| Compound | System | Theory | Remark | Result |
|---|---|---|---|---|
| formation of [In(C2F3O2)(H2O)5]²⁺ from [In(H2O)6]³⁺ and C2F3O2⁻ in aqueous solution with release of H2O | ligand, in any protonation state: trifluoroacetate | PBE0-D3(BJ)/SMD//B3LYP-D4 with no outer waters | the same calculation in ωB97M-V/SMD missed its lab check; the method's mean absolute error on like measurements is 8.8 log units | log10 of the association constant at 25 °C 5.7 |
| amorphous InZnO_x (In/Zn = 1/3) | O atom (neighbours Zn at 1.93 Å (which has 4 O), Zn at 1.93 Å (4 O), Zn at 2.05 Å (4 O), In at 2.12 Å (6 O)), non-defective cell, melt-quench realization 4, spectrum broadened by 1 eV, photon energies calibrated using the experimental ZnO peak | r2SCAN with half a core hole | not checked against measurements; a learned potential made the glass | O K-edge XAS peak cross-section (1st of 3 peaks) 0.91 Mb; O K-edge absorption cross section at the 2nd of 3 peaks 0.96 Mb; O K-edge XANES intensity at the top of peak 3 of 3 (as a cross section) 0.56 Mb |